Calculated properties

We ran LDA on HfAgF6 in Fm-3m and found that its calculated E$_g$ is 0.0 eV.

When Bi$_2$Se$_2$ICl in P3m1 is calculated with r2SCAN-L, the calculated E$_g$ is 1.0 eV.

We ran PBEsol+D3(BJ) on AsTe$_2$ in C2/m (remark: doubtful: the gap is so narrow that the bands may be crossed or inverted) and found that its calculated E$_g$ is 0.1 eV.

When RuCu2Al4 in Cmmm is calculated with HSE, the calculated E$_g$ is 0.0 eV.

When Cs2BaO2 in P-1 is calculated with GGA-PBEsol, the calculated E$_g$ is 1.2 eV.

We ran TPSSh on CdZnGe$_2$As$_4$ in I$\bar{4}$ and found that its calculated E$_g$ is 0.6 eV.

When Pd$_3$Cu$_4$ in Immm (on the lattice of Pd3Au4) is calculated with GGA-PBEsol, the calculated E$_g$ is 0.0 eV.

We ran r2SCAN0 on InGaSSe in R3m (+1.6% biaxial strain in the (0001) plane, other dimensions held) and found that its calculated E$_g$ is 2.2 eV.

We ran HSE on spinel nickel orthogermanate (at 5 GPa) and found that its calculated E$_g$ is 4.0 eV.

We ran WC on Na$_3$TaSe$_3$Te in Cmc2$_1$ and found that its calculated E$_g$ is 1.2 eV.

When Pb3MgSe4 in R-3m (-0.75% uniaxial strain along [1-100]) is calculated with r²SCAN, the calculated E$_g$ is 0.5 eV.

We ran GW (G0W0@r2SCAN) on hafnium(IV) oxide in Pbcn (+1.5% uniaxial strain along [001]) and found that its calculated E$_g$ is 6.7 eV. Experimentally, unstrained HfO2 (phase not stated) has a band gap of 5.68 eV (approximate value).

When magnesium orthogermanate in I$\bar{4}$2d (on the lattice of Mg2SiO4) is calculated with B3LYP, the calculated E$_g$ is 5.9 eV. Measurements on Mg2GeO4 (spinel, Fd-3m) find an optical gap of 5.1 eV (film, spectroscopic ellipsometry).

We ran vdW-DF-C09 on PbHg$_2$ZnTe$_4$ in I$\bar{4}$ and found that its calculated E$_g$ is 0.7 eV.

When Ba$_3$IrO$_6$ in Fm$\bar{3}$m is calculated with vdW-DF-C09, the calculated E$_g$ is 0.0 eV.

When Ba$_2$SrCaS$_4$ in Cmmm is calculated with HSE, the calculated E$_g$ is 3.2 eV.